{"formula": "Ca2CdPBi", "sg": "Cmc21", "case": "-1.5% uniaxial strain along [100]", "xc": "HSE06 hybrid DFT", "average volume per atom [Å^3/atom]": 27}
{"formula": "Cu2ZnIn2Se5", "sg": "Cm", "case": "on the lattice of Cu2CdIn2Se5", "xc": "DFT (PBEsol)", "compression modulus [GPa]": 50}
{"formula": "ScZrFeGe2", "sg": "C2/m, no. 12", "xc": "r2SCAN meta-GGA", "average volume per atom [Å^3/atom]": 17}
{"formula": "Al5Te6", "sg": "C2/m, no. 12", "xc": "MACE-MPA-0 (machine-learned potential)", "Hill shear modulus [GPa]": 27.55, "Hill-averaged Young's modulus [GPa]": 66.68, "polycrystalline Poisson's ratio ν (Hill average)": 0.210, "aggregate compressional wave velocity VP [km s⁻¹]": 3.801, "polycrystalline transverse sound velocity [km s⁻¹]": 2.302, "Debye characteristic temperature from elastic data [K]": 255.2}